compound  symmetry  functional  remark  energy of mixing from Ag9Cu and Au9Cu in the P2/m structure [meV/atom]
Ag$_4$Au$_5$Cu  P2/m  MS-B86bl  doubtful: it includes the strain energy of another functional's geometry  -67.53